optB88-vdW predicts that HfZrS2Te2 [C2/m, No. 12] has a density of states within about 0.2 eV of the Fermi level of 0.137 states/eV per atom. mBEEF predicts that InGaAlN2P [C2, No. 5] has a density of states within about 0.4 eV of the Fermi level of 0.051 states/eV per atom. PET-OMat-S (machine-learned potential) predicts that NbMoIr3Co3 [Amm2] has an energy of mixing from Mo2Ir3Co3 and Nb2Ir3Co3 in the P-6m2 structure of 0.839 meV/atom. vdW-DF predicts that Ba_{K} in KAuBr6 [P-1, No. 2] (1 in 4) (remark: doubtful: it includes the strain energy of another functional's geometry) has a substitution energy of -2.73 eV. HSE03 predicts that the (0 0 1) facet of rock salt CeO (14.8 Å film) has a computed band gap of 0.00 eV. DFT (r2SCAN) predicts that Y3Sb2Se [P-3m1] has a formation energy of -1.63 eV/atom. hybrid DFT (HSE06) gives the (0 0 1) facet of Au8AgIn2 [Immm, No. 71] (11.8 Å film) (remark: doubtful: it includes the strain energy of another functional's geometry) a surface energy of 0.84 J/m2. DFT (r2SCAN) gives the (110) surface of LuCrO4 [I41/amd] (4.9 Å film) a largest spin moment on one atom of 0.817 μB. MS-B86bl predicts that BaSr2Cu3As3 [R32, No. 155] has a formation energy of -0.77 eV/atom. optB88-vdW gives neutral Vac_{Pd} in Ti4Fe3Pd [P4/mmm, No. 123] (32-atom cell) a density of states within about 0.4 eV of the Fermi level of 0.915 states/eV per atom, a spin polarisation near the Fermi level of 12.08 %, a net spin moment of the cell of 1.082 μB and a largest spin moment on one atom of 0.414 μB. AM05 predicts that Ni substituting for Ag in B11 TiAg [P4/nmm] (25% Ni) has a density of states within about 0.4 eV of the Fermi level of 0.641 states/eV per atom. hybrid DFT (HSE06) predicts that a film, in (110) orientation, of YbIr (about 12 Å thick) has a density of states within about 0.2 eV of the Fermi level of 1.111 states/eV per atom. PBEsol+DMFT gives Se_{N} in CaCo2B2N [I4/mmm, No. 139] (1 in 5) a largest lasting moment of a d shell in the paramagnet of 0.329 μB and a largest instantaneous moment of a d shell of 1.428 μB. DFT-PBEsol gives the (110) surface of MnRh5In4 [P4/mmm] (8.9 Å film) a net magnetic moment of 0.40 μB/atom. r²SCAN+SOC predicts that the (1 1 0) facet of HgSb2 [I41/amd, No. 141] (10.3 Å film) has a work function of 4.51 eV. DFT (r2SCAN) predicts that a neutral Mn vacancy in V3Mn2Co [P4/mmm] (24-atom cell) (remark: doubtful) has a mean outward shift of the defect site's first shell of neighbours of -0.051 Å and a largest shift of a host atom of 0.057 Å. hybrid DFT (HSE06) predicts that the (11-20) facet of Ti3TaAl2C2 [P3m1, No. 156] (4.6 Å film) has a density of states within about 0.2 eV of the Fermi level of 0.446 states/eV per atom. PET-MAD-S 1.6 (machine-learned potential) gives the (1 0 1) facet of Sc2Cu2Sn [P4/mbm, No. 127] (7.8 Å film) a surface energy of 1.53 J/m2. PET-OMat-S (machine-learned potential) predicts that neutral Vac_{Cr} in Nb5Cr [Cmmm, No. 65] (24-atom cell, Cr-rich) has a formation energy of 2.03 eV. DFT-PBEsol gives CoRu5Ni2Cu6 [Amm2, No. 38] a density of 10.55 g/cm³, a mean distance to the nearest neighbour of 2.498 Å, a lattice constant a of 3.677 Å, a lattice constant b of 3.678 Å, a lattice constant c of 24.75 Å and a mean distance from Co to its 12 nearest neighbours of 2.566 Å. MVS predicts that the (11-20) facet of Y2CN2O2 [P-3m1, No. 164] (5.5 Å film) has an electron affinity of 1.08 eV. hybrid DFT (HSE06) predicts that the (11-20) facet of ZnAlAsSe [R3m, No. 160] (6.0 Å film) has a computed smallest direct gap of 1.785 eV. SevenNet-l3i5 (machine-learned potential) gives Ag_{Si} in beta-Si3N4 [P63/m, No. 176] (1 in 18) a substitution energy of 8.78 eV. rMS-RPBEl gives TiAu2 [I4/mmm] a density of states within about 0.4 eV of the Fermi level of 0.530 states/eV per atom, a spin polarisation near the Fermi level of 42.78 % and a largest spin moment on one atom of 0.380 μB.